DFT results

When VLi2NaSi4O12 (P21, no. 4) is calculated with DFT-r2SCAN, the formation enthalpy is -2.8 eV atom⁻¹.
We ran DFT-r2SCAN on NaB13C2 (Imma, no. 74) and found that its formation enthalpy is -0.2 eV atom⁻¹.
When AgIrS2 (P21/m) is calculated with r²SCANh, the formation enthalpy is -0.5 eV atom⁻¹.
We ran r²SCAN+rVV10 on Cu3SCl (P3m1, no. 156) (no spin) and found that its formation enthalpy is -0.1 eV atom⁻¹.
We ran DFT-r2SCAN on TiRu4Ta3O16 (Pmm2) and found that its formation enthalpy is -2.2 eV atom⁻¹.
When NbLiN2 (Pnma, no. 62) is calculated with DFT-r2SCAN, the formation enthalpy is -1.1 eV atom⁻¹.
We ran DFT-r2SCAN on Al5Mg19Ba6 (F-43m, no. 216) and found that its formation enthalpy is -0.1 eV atom⁻¹.
When RbCl·H2O (Pmm2, no. 25) is calculated with r²SCAN+rVV10, the formation enthalpy is -1.5 eV atom⁻¹.